* BaGe2Pt3 (space group P6/mmm, hexagonal): r²SCAN (remark: doubtful) density of electronic states g(E) within roughly 0.2 eV on either side of the Fermi level 0.535 states/eV per atom
* CSn2 (space group Fm-3m, cubic): r²SCAN (remark: without LO-TO splitting) highest-frequency Γ mode without LO–TO splitting 110 cm-1
* HIOTh (space group R-3m, rhombohedral): LDA atomic volume 18.8 Å^3/atom
* GaPt2SbZr2 (space group I-42d, tetragonal): GGA-PBEsol atomic volume 20.3 Å^3/atom
* nickel trialuminide (space group Pmmm, orthorhombic): r²SCAN cell length a 2.775 Å, lattice parameter b 3.616 Å, D_calc 4.218 g cm⁻³, average nearest-neighbor distance 2.611 Å [observed: NiAl3 (ε, Pnma): density = 3.95 g/cm³]
* C4Ca3Co (space group C2/m, monoclinic), biaxially strained by -1% in the (100) plane: HSE atomic volume 15.2 Å^3/atom
* Cu3AuAg8 (space group C2/m): MACE-MPA-0 (machine-learned potential) atomic volume 16.6 Å^3/atom
* MoO10Si2W (space group P-1, triclinic): SCAN+rVV10 (remark: doubtful: the cell and its end members may not have kept one structure) mixing energy relative to SiWO5 and SiMoO5 in the C2/c structure 0.377 meV atom⁻¹
* AgPd3Pt5 (space group Imm2, orthorhombic): EAM (force field) atomic volume 14.9 Å^3/atom
* Mo2PtTi3 (space group P4/mmm, tetragonal), at 2 GPa: HSE (remark: without LO-TO splitting) highest-frequency Γ mode without LO–TO splitting 303 cm-1
* MgO3Zn2 (space group I-4m2, tetragonal), at 10 GPa: PET-OMat-S (machine-learned potential) atomic volume 11.5 Å^3/atom
* InGa2SbAs2 (space group Cm): MS2 (remark: doubtful: it includes the strain energy of another functional's geometry) heat of formation -0.23 eV/atom